Simulation summary

Sr2RuAlO6 in Fm-3m, neutral Sr vacancy, 40-atom cell by r2SCAN (remark: not the ground state) → total spin moment ms of the cell 10 Bohr magnetons, largest local magnetic moment (spin contribution) 1.670 Bohr magnetons
Sc4Ru7Ge6 in Im-3m, Bi substituting for Ge, site fraction 1/12 by r2SCAN → energy of substitution 1.37 eV
(100) Sr2AlO4 surface in I4/mmm, 9.4 Å thin film by PBEsol → D(E) averaged from about 0.2 eV below to about 0.2 eV above EF 0.950 states/eV per atom
Hg2ZnS2Se in Cm, Sb substituting for S (site 4 of 4), site fraction 1/12 by HSE06 → computed widest gap in the density of states around EF 0.587 eV
YCuBi2 in P4/nmm by LDA (remark: doubtful: it includes the strain energy of another functional's geometry) → formation energy -0.46 eV/atom
CoNi3Si4 in R3, neutral Si on the Ni site, relative to the pure elements, supercell of 32 atoms by r2SCAN → energy of formation 4.37 eV
PtNi2Cu3 in Cm, neutral Pt on the Cu site (site 3 of 3), simulation box of 36 atoms by PBEsol (remark: doubtful) → spin polarization near EF -3.76 %
Mg2Cd2ZnTe5 in I-4m2 by mBEEF → computed widest gap in the density of states around EF 1.853 eV, computed energy separation between the highest filled and lowest empty states 1.853 eV
trirutile nickel tantalate, Mn substituting for Ni, site fraction 1/4 by SOGGA (remark: doubtful: the moment doesn't fit the electron count, so bands are partly filled on this k-mesh) → total spin moment ms of the cell 10.67 Bohr magnetons, largest local magnetic moment (spin contribution) 4.194 Bohr magnetons
Sr3CuSn3 in P-1, neutral Sn vacancy (next to 3 Cu), simulation box of 28 atoms by optB88-vdW → D(E) averaged from about 0.4 eV below to about 0.4 eV above EF 0.367 states/eV per atom
A15 Nb3Si in Pm-3n, Pt substituting for Si, 1 in 8 by r2SCAN → energy of substitution -0.33 eV
TaPt2, thin film exposing the (001) face, ~8 Å slab cut parallel to {11-20} of the hexagonal parent structure, with Al occupying the outermost Ta sites by HSE06 (remark: doubtful: this k-mesh is coarse for a metal) → work function φ 4.59 eV